First-principles data

PW91 predicts that Cd substituting for Tl in AgTlTe (space group Pnma) (25% Cd) has a calculated gap between the highest occupied and lowest unoccupied levels of 0.000 eV.